Simulation summary

At the rev-vdW-DF2 level, *CHCHCHC + *O → *CCHCHC + *OH on Ru(10-11) (remark: not checked against measurements) shows an energy of reaction with all species adsorbed separately of 0.15 eV.

According to HSE06-D3(BJ)//r2SCAN+rVV10, the etch step (*N)3SiF + HF(g) + NH3(g) → (*N)2SiF2 + *NH + NH3(g) (HF breaking the Si-N back bond, with NH3 as the proton's relay) on a-Si3N4 with 4.3 NH2/nm² and 4.3 NH/nm² (at the Si that starts bonded to F at 1.61, N at 1.74, N at 1.74 and N at 1.75 Å, whose 1.74 Å bond breaks, 1.16 nm² cell) (remark: not checked against measurements; its edge-sharing tetrahedra may be unusually reactive; one patch of a glass that a learned potential made; one site of one small amorphous model; the surface is metastable, as it has a lower form) has a ΔE_rxn with reactants and products at infinite separation of -1.06 eV, a relative energy of the adsorbed product state (separated reactants = 0) of -1.29 eV and a desorption energy of the gas-phase product of 0.23 eV.

At the RPBE//rev-vdW-DF2 level, the reaction Mo(CH2CHCH2)Cp(CO)* → Mo(CH2CHCH2)(CO)* + (Cp)* on Mo(111) (remark: this method puts whole depositions too far uphill) shows an energy of reaction with all species adsorbed separately of -0.85 eV.

At the RPBE//rev-vdW-DF2 level, SiCl* → Cl* + Si* on W(110) (remark: not checked against measurements) shows an energy of reaction with all species adsorbed separately of -0.33 eV.

At the RPBE//rev-vdW-DF2 level, the reaction AlH2F* → AlH2* + F* on Al/Ni-terminated NiAl(110) (remark: this method puts whole depositions too far uphill) shows an energy of reaction with all species adsorbed separately of 0.71 eV.

According to optB88-vdW//rev-vdW-DF2, the reaction SiCl2* → SiCl* + Cl* on Rh(111) precovered with 15.9 Si per nm² (1.01 nm² cell) (remark: not checked against measurements) has an energy of reaction with all species adsorbed separately of 0.22 eV.

At the rev-vdW-DF2 level, the reaction Zn(Me-amd)(C2H5)* → Zn(C2H5)* + Me-amd* on Ir(111) (Me-amd: N,N'-dimethylacetamidinate) (remark: this method puts whole depositions too far uphill) shows an energy of reaction with all species adsorbed separately of -0.55 eV.

At the optB88-vdW//r2SCAN+rVV10 level, the reaction O-H* + Ta(NMe2)5 → O-Ta(NMe2)4* + HNMe2 (Ta(NMe2)5 = pentakis(dimethylamido)tantalum) at a full inhibitor layer of (dimethylamino)trimethylsilane (bound by SiMe3(NMe2) + H* → SiC3H9* + C2H7N; 2.8 per nm²) on OH-terminated amorphous SiO2 (4.1 OH nm⁻²) (1.45 nm² cell) (remark: not checked against measurements; one patch of a glass that a learned potential made; the slab has a lower form) shows a reaction energy with the products still adsorbed, referenced to the separated reactants of 2.23 eV and a reaction energy between isolated reactants and isolated products of 1.43 eV.

At the HSE06-D3(BJ)//r2SCAN+rVV10 level, the reaction O-H* + InMe3 → O-InMe2* + CH4 (first ligand exchange) on hydroxylated monoclinic ZrO2(-111), with 4.5 bridging OH per nm² (1.33 nm² cell) (remark: not checked against measurements) shows a reaction energy with reactants and products at infinite separation of -2.22 eV, a relative energy of the adsorbed product state before desorption (separated reactants = 0) of -2.44 eV and a desorption energy E_des of the gaseous product of 0.22 eV.

According to r2SCAN+rVV10//rev-vdW-DF2, the reaction Al(N(CH3)2)3F* → Al(N(CH3)2)2F* + N(CH3)2* on Al-terminated Al3Ti(110) (remark: this method puts whole depositions too far uphill) has an energy of reaction with all species adsorbed separately of -0.99 eV.

At the optB88-vdW//rev-vdW-DF2 level, the reaction SiCH3* + H* → CH4* + Si* on Co(0001) (remark: not checked against measurements) shows an energy of reaction with all species adsorbed separately of 0.67 eV.

According to optB88-vdW//rev-vdW-DF2, the dissociation of adsorbed SiH2I2 into adsorbed SiH2I and adsorbed I on the Si-terminated (021) surface of C49-TiSi2 (indexed with a < c < b) (remark: not checked against measurements) has an energy of reaction with all species adsorbed separately of -1.47 eV.